| crystal | symmetry | case | theory | remark | E_surf [J/m^2] |
|---|---|---|---|---|---|
| trigonal BeZn2Te3 (beryllium zinc telluride) | P3m1 | (11-20) surface plane, 8.4 Å film | HSE06 | - | 0.27 |
| orthorhombic La-Y-In compound LaY3In2 | Pmc21 | (110) surface plane, 14.0 Å film | PBEsol | - | 1.14 |
| trigonal barium zinc oxysulfide (BaZnOS) | P3m1 | (11-20) surface plane, 8.0 Å film | LDA | doubtful: it includes the strain energy of another functional's geometry | 0.59 |
| tetragonal Pt-Cu compound Pt4Cu5 | I4/mmm | (100) surface plane, 11.8 Å film | PBEsol | - | 2.14 |
| orthorhombic Ti-Ir compound Ti3Ir | Immm | (010) surface plane, 8.8 Å film | HSE03 | doubtful: it includes the strain energy of another functional's geometry | 2.23 |
| Y2Mo2Ge2C | C2/m | (100) surface, 9.2 Å film | HSE06 | doubtful: it includes the strain energy of another functional's geometry | 2.43 |
| hexagonal MgCuAs (magnesium copper arsenide) | P63mc | (10-10) surface plane, 7.1 Å film | vdW-DF | doubtful: it includes the strain energy of another functional's geometry | 0.94 |
| Ru5Ni3 | P3m1 | (11-20) surface, 5.3 Å film | PBEsol | - | 3.30 |
| trigonal Rh-Pt compound Rh2Pt | P-3m1 | (0001) surface plane, 19.9 Å film | r2SCAN+SOC | - | 2.45 |
| orthorhombic Au-Ag-Al compound AuAg4Al | Cmmm | (010) surface plane, 12.5 Å film | r2SCAN+SOC | - | 1.11 |
| hexagonal Y-Ni-In compound YNiIn | P-62m | (10-10) surface plane, 6.4 Å film | PBEsol | - | 1.55 |
| tetragonal Ag-Cu-Al compound AgCuAl3 | I4mm | (110) surface plane, 5.9 Å film | r2SCAN+D4 | - | 1.39 |
| orthorhombic TiVO4 (titanium vanadium oxide) | Pmma | (100) surface plane, 7.6 Å film | PBEsol | - | 0.57 |
| Nb2GaC MAX phase | P63/mmc | (11-20) surface, 7.8 Å film | optPBE-vdW | doubtful: it includes the strain energy of another functional's geometry | 2.54 |
| rhombohedral Hf3N (hafnium nitride) | R-3c | (11-20) surface plane, 11.0 Å film | LDA | doubtful: it includes the strain energy of another functional's geometry | 2.77 |
| CoNi2Al2 | I4/mmm | (001) surface, 7.2 Å film | mBEEF | doubtful: it includes the strain energy of another functional's geometry | 2.22 |